First-principles data

Calculations on triclinic AsCdGe2P3Zn (space group P1) with DFT-r2SCAN yield a formation enthalpy of -0.21 eV atom⁻¹.
Calculations on rhombohedral CHf2NTi (space group R3m) with optB86b-vdW (remark: doubtful: it includes the strain energy of another functional's geometry) yield a formation enthalpy of -1.24 eV atom⁻¹.
Calculations on AgCu7 (space group P4/mmm) with AM05 yield a formation enthalpy of 0.04 eV atom⁻¹.
Calculations on tetragonal scandium orthotantalate (space group I-4m2) with SCAN+rVV10 yield a formation enthalpy of -3.51 eV atom⁻¹.